crystal, symmetry, method, mass per unit volume [g/cm^3]
double perovskite OsMgSr₂O₆, -, r²SCAN, 6.61
Ru₄YLa, R3m, r²SCAN, 9.52
AgPdZr, P6₃/mmc, r²SCAN, 9.35
ZnPt(NH3)4(C2O4)2·4H2O, Immm, r2SCAN+rVV10, 2.53
AgYCa, I4mm, r²SCAN, 4.49
Ag₄RhLa₅, P4/mmm, r²SCAN, 7.65
AuPd₂RhBa₆, R3, r²SCAN, 5.56
TiH2Cl3, P63/mmc, r2SCAN+U+rVV10, 2.10